Calculated properties

| formula | functional | remark | segregation energy, E_seg, with respect to the most stable bulk site in W (negative for attraction) [eV] |
|---|---|---|---|
| B diffusion along the Σ9 (114)[11̄0] symmetric tilt grain boundary in bcc W | r2SCAN | this method missed its lab check | -4.22 |